DFT results

- trigonal Ca<sub>2</sub>RhZn<sub>6</sub> (space group P-3m1), (10-10) slab: r2SCAN surface energy 0.8 J/m2
- chalcopyrite BeSnAs<sub>2</sub>, (0 0 1) slab: r2SCAN+rVV10 surface energy 1.1 J/m2